Simulation summary

r²SCAN run on NiAs-type BaO (P63/mmc), +1.2% uniaxial strain along [1-100] finished: volume = 20.6 Å³/atom